First-principles data

compound  space group  functional  result
Cu6Ag  I4/mmm  r²SCAN  permittivity at 633 nm (ε1) -11; permittivity at 633 nm (ε2) 7.5
C10H11BrClNO3  P21  r2SCAN+rVV10  elastic constant (C44) 10.1 GPa; elastic constant (C55) 9.3 GPa; elastic constant (C66) 3.4 GPa; elastic constant (C15) 0.4 GPa; elastic constant (C25) -1.0 GPa; elastic constant (C35) -9.6 GPa
Zn2SiAs3  Imm2  r²SCAN  volume 22 Å³ per atom
LaCu6Ga4  P-6m2  r²SCAN  colour CIELAB (L*) 83; colour CIELAB (a*) 1; colour CIELAB (b*) 11; colour CIELAB (C*) 11
Pd3VS4  P-43m  r²SCAN  absorption of a small sphere in water (400 to 700 nm) 18 μm²/μm³; absorption of a small sphere in water (700 to 1350 nm) 7.9 μm²/μm³
Zr3V2Ge3  P63/mcm  r2SCAN + SOC  magnetic anisotropy constant -0.72 MJ/m³; magnetic anisotropy energy -0.31 meV per magnetic atom
YCrNpO6  P-31c  r²SCAN  volume 13 Å³ per atom
BaAg(SeO3)2  C2/c  r2SCAN shifted to the HSE06 gap  computed onset above band gap 0.06 eV; onset of direct absorption at 10 per μm 1.61 eV; direct absorption at 589 nm 6.5 per μm; efficiency of an ideal solar cell 0.5 μm thick by direct absorption 30.4 %
C9H12ClN  P-1  r2SCAN+rVV10  elastic constant (C45) -0.2 GPa; elastic constant (C46) -1.7 GPa; elastic constant (C56) 0.3 GPa
SiAsTe3  R-3  r2SCAN+rVV10  elastic constant (C15) -5.6 GPa
Mg14ZrSn  Amm2  r²SCAN  mean Bader charge (Mg) 0.45 e; mean Bader charge (Zr) -3.50 e; mean Bader charge (Sn) -2.64 e
YMg4Cu2  P42/mnm  r²SCAN  absorption of a small sphere in water (400 to 700 nm) 20 μm²/μm³; absorption of a small sphere in water (700 to 1350 nm) 3.5 μm²/μm³